Simulation summary

Task: estimate the r2SCAN + SOC result for Y3Ge4 (Cmcm, orthorhombic) (r²SCAN geometry, a < b < c setting).
Answer: average Fermi velocity 5.53 ×10⁵ m/s

Task: estimate the DFT-HSE06 result for T2-phase Ta5GeB2 (structure optimized with r2SCAN).
Answer: average Fermi velocity 5.92 ×10⁵ m/s

Q: What does DFT-HSE06 give for Ca2Zn3Sn6 (Cmcm) (r2SCAN structure, axes c < a < b)?
A: The average Fermi velocity is 7.73 ×10⁵ m/s.

Task: estimate the DFT-HSE06 result for Y2C3 (I-43d, cubic) (structure optimized with r2SCAN).
Answer: average Fermi velocity 2.38 ×10⁵ m/s